Calculated properties

1. Al4 Mn1 Rh2 in P4/mmm: PBEsol density of states N(E) averaged over approximately EF ± 0.4 eV 0.507 states/eV per atom, Hill shear modulus 70.59 GPa, Young's modulus (Voigt–Reuss–Hill average) 184.5 GPa, C11 283.4 GPa, C12 69.99 GPa, C13 123.9 GPa
2. HfNbMo2N4 in P-3m1, P-3m1 order with 33% unlike pairs: PBEsol density of states N(E) averaged over approximately EF ± 0.4 eV 0.489 states/eV per atom, energy per atom referenced to the P3m1 atomic arrangement -0.721 meV atom⁻¹
3. S3 Se5 Sn2 V2 in P3m1, AFM, alternating (101̄0) planes: r2SCAN+D3(BJ) density of states N(E) averaged over approximately EF ± 0.4 eV 0.421 states/eV per atom, largest atomic spin magnetic moment 1.323 μ_B
4. Mn3 Pt5 in P2/m: r²SCAN density of states N(E) averaged over approximately EF ± 0.4 eV 0.519 states/eV per atom, largest atomic spin magnetic moment 4.144 μ_B
5. Cd1 Cu3 O4 in Pm3̄n: r²SCAN density of states N(E) averaged over approximately EF ± 0.4 eV 0.403 states/eV per atom
6. As6 Ga2 In1 Sb3 in P3m1, cell parameters taken from InGa₂Al₃As₆: LAK density of states N(E) averaged over approximately EF ± 0.4 eV 0.379 states/eV per atom
7. As4 Ca1 Ni1 Pd1 Sr1 in P1, uniaxially strained by +0.5% along [100]: PBEsol density of states N(E) averaged over approximately EF ± 0.4 eV 0.373 states/eV per atom, strain energy 0.089 meV atom⁻¹, axial stress under uniaxial loading (tensile positive) 0.344 GPa
8. Pt3Cd7 in Im-3m: r²SCAN density of states N(E) averaged over approximately EF ± 0.4 eV 0.368 states/eV per atom